Simulation summary

Cu$_{2}$NiWS$_{5}$ [P2$_{1}$/m] by r2SCAN+rVV10 → volume per atom 16.3 Å3/atom
normal spinel MgAl$_{2}$O$_{4}$ by r²SCAN → crystal density 3.58 g/cm^3, formation energy with respect to competing phases -41 meV/atom, cohesive energy 6.15 eV/atom [experiment: density 3.6 g/cm³, cohesive energy 6.101 eV per atom]
Hf$_{4}$CrC$_{3}$P$_{2}$ [P$\bar{3}$m1] by r²SCAN → heat of formation -1.05 eV/atom
CeNi$_{2}$ [Fd$\bar{3}$m] by r²SCAN → magnetization M 0.00 μ_B/atom
LiCoBr2F [P21/m] by r2SCAN+U → heat of formation -1.68 eV/atom
NaCaNi2Ti8N12 [C2/m], double counting: fixed, bands: pbesol, kelvin: 600 by PBEsol+DMFT at 600 K with a fixed double counting, paramagnetic → DMFT spectral gap in the paramagnetic state 0.0 eV, ratio of the DMFT effective mass to the band mass 3.43, γ per formula unit (DMFT) 99.0 mJ/(mol K²), largest long-time local moment (z component, paramagnetic DMFT) 0.63 μB, maximum instantaneous local moment along a single axis (DMFT) 1.36 μB
TiNb2MoAs4 [Pm] by r²SCAN → volume per atom 17.4 Å3/atom
Co$_{5}$Al$_{2}$Te$_{3}$ [P$\bar{3}$m1] by r2SCAN+rVV10 → volume per atom 16.6 Å3/atom
AuSnF$_{3}$ [P2$_{1}$] by r2SCAN+rVV10 → volume per atom 15.5 Å3/atom
LaMnAlO$_{4}$ [Pca2$_{1}$] by r2SCAN+U → maximum atomic magnetic moment μ$_{max}$ 4.19 μB, saturation magnetic polarisation J$_{s}$ 0.00 T, FM stabilisation energy against the most favourable competing order -12 meV per magnetic atom
Y$_{4}$CoSi$_{2}$ [C2] by r²SCAN → calculated E$_{gap}$ 0.00 eV
Ca$_{3}$Ag$_{4}$Si$_{3}$ [Cm] by r²SCAN → volume per atom 21.7 Å3/atom
calcite-type CrBO$_{3}$ by r2SCAN+U (remark: the magnetic order is undecided) → magnetization M 0.60 μ_B/atom
A15 Nb$_{3}$Ga(111) surface by r²SCAN → γ$_{surf}$ 2.05 J m-2
Co2Pd11In3S2 [I4/mmm] by r²SCAN → crystal density 10.25 g/cm^3, formation energy with respect to competing phases 71 meV/atom, cohesive energy 4.14 eV/atom, DOS at the Fermi level 0.41 per eV per atom
Lu$_{2}$NiO$_{5}$ [Immm] by r2SCAN+U → crystal density 7.51 g/cm^3, formation energy with respect to competing phases 219 meV/atom, DOS at the Fermi level 0.26 per eV per atom
WMoO$_{4}$ [Pmc2$_{1}$] by r2SCAN+U → crystal density 7.35 g/cm^3, formation energy with respect to competing phases 120 meV/atom
Co3AsP [P21/m] by r2SCAN+rVV10 → crystal density 8.12 g/cm^3, formation energy with respect to competing phases 151 meV/atom, cohesive energy 4.54 eV/atom, DOS at the Fermi level 0.34 per eV per atom
Mo$_{2}$CoNiPt$_{3}$ [P2$_{1}$/m] by r²SCAN → crystal density 15.21 g/cm^3, formation energy with respect to competing phases 42 meV/atom, cohesive energy 5.61 eV/atom, DOS at the Fermi level 0.60 per eV per atom
Mg$_{3}$MoN$_{4}$ [P$\bar{1}$] by r²SCAN → volume per atom 10.8 Å3/atom
PbIn4Te3 [I4/mcm] by r2SCAN+rVV10 → heat of formation -0.27 eV/atom
Si$_{3}$PH$_{6}$ [I2$_{1}$3] by DD-r2SCANH → calculated E$_{gap}$ 8.19 eV
Pd$_{3}$RhSe$_{4}$ [P2/m], double counting: fixed, bands: pbesol, kelvin: 600 by PBEsol+DMFT at 600 K with a fixed double counting → share of the density of states projected onto magnetic ions at the poorer gap edge in dynamical mean-field theory (0 if there is no gap or a wide band sets it) 0.00 %
Ti3Ru8B6 [Pbam], no spin by r²SCAN → volume per atom 11.3 Å3/atom
SbAs [P2$_{1}$3] by r²SCAN → magnetization M 0.00 μ_B/atom
CaAg4MgO4 [P-1] by r²SCAN (remark: the magnetic order is undecided) → maximum atomic magnetic moment μ$_{max}$ 0.40 μB, saturation magnetic polarisation J$_{s}$ 0.00 T, abs(P(E$_{F}$)) 0.00 %, FM stabilisation energy against the most favourable competing order -1 meV per magnetic atom
TiSnO$_{2}$ [P2/m] by r2SCAN+U+rVV10 → volume per atom 14.9 Å3/atom
Sb$_{2}$B$_{3}$N$_{3}$Te$_{3}$ [P321] by r2SCAN+rVV10 → volume per atom 21.1 Å3/atom
Cs$_{5}$GeO$_{3}$(NH)(NH$_{2}$) [P1] by r²SCAN → volume per atom 21.1 Å3/atom
InGe$_{2}$ [P$\bar{3}$m1] by r²SCAN → calculated E$_{gap}$ 0.00 eV
BaFe4O4(AsO4)2 [R3m] by r2SCAN+U → calculated E$_{gap}$ 2.14 eV
Pd8Sb [I4/mmm] by r²SCAN → heat of formation -0.21 eV/atom